Simulation summary

When Hf4Ir4Co2Ni2AlGa3 (Fmm2) is calculated with MACE-MPA-0 (machine-learned potential) (remark: doubtful: it relaxed to a cell whose proportions differ from the given one's by over 8%), the VRH shear modulus G is 46.38 GPa, the Young's modulus (Voigt–Reuss–Hill average) is 129.1 GPa, the max. Γ phonon freq. (computed cell) is 304.9 1/cm, the VRH Poisson's ratio is 0.392, the polycrystalline longitudinal elastic wave velocity v_l is 4.388 km s⁻¹ and the shear sound speed (polycrystalline) is 1.853 km s⁻¹.
When the AgPd₂Hf (110) surface (#123) (4.8 Å thick film) is calculated with HSE12s (remark: doubtful), the WF is 4.11 eV.
When Mo₄S₂Te₃Se₃ (#6) is calculated with r2SCAN+rVV10, the hole effective mass m_h* harmonically averaged over directions is 1.141 m0, the VRH shear modulus G is 34.11 GPa, the Young's modulus (Voigt–Reuss–Hill average) is 82.71 GPa, the energy relative to the composition-weighted average of Mo₂STe₃ and Mo₂SSe₃ in their Pmn21 forms is 17.61 meV/atom and the VRH Poisson's ratio is 0.212.
When Fe substituting for Ir in Ti3IrO (I4/mcm) (1 in 8) is calculated with r2SCAN meta-GGA, the substitution energy is 2.28 eV.
We ran HSE06 hybrid DFT on In2S3 (Imm2) and found that its formation enthalpy is -0.65 eV atom⁻¹. When In2S3 (SOL-A) is measured, the formation enthalpy is -85 kcal/mol, or -0.737 eV/atom (298 K).
When the W₂Ca₂N₅ (001) surface (#12) (11.4 Å thick film) is calculated with optB88-vdW, the WF is 3.08 eV.
We ran HISS on the Al₄GaN₅ (001) surface (#71) (7.2 Å thick film) and found that its calculated bandgap is 2.41 eV.
We ran DFT (PBEsol) on Co3Al (I4/mmm) and found that its spin polarisation near the Fermi level is -63.57 %, its VRH shear modulus G is 74.35 GPa, its Young's modulus (Voigt–Reuss–Hill average) is 198.9 GPa, its maximum atom-resolved spin moment is 1.706 Bohr magnetons, its VRH Poisson's ratio is 0.337 and its polycrystalline longitudinal elastic wave velocity v_l is 6.269 km s⁻¹.
We ran DFT-LDA on a neutral Te interstitial in WMo3S6Te2 (Pm) (24-atom cell) (remark: doubtful: the cells may differ in a second way, such as a distortion that only some of them made, so their differences needn't come from the stated change) and found that its calculated largest energy gap near the Fermi level is 0.279 eV and its calculated E_LUMO − E_HOMO is 0.279 eV.
We ran r2SCAN+SOC on the Bi₂Ba₄S (001) surface (#12) (8.4 Å thick film) (remark: doubtful: it includes the strain energy of another functional's geometry) and found that its surface energy γ is 0.40 J m⁻².
When the Nb₂ScSi₂ (100) surface (#127) (17.1 Å thick film) is calculated with DFT-LDA, the WF is 4.16 eV.
When a sheet of BiNO4 (Aem2) (1 layer) is calculated with r2SCAN+D3(BJ)-ATM, the ionization potential is 8.58 eV.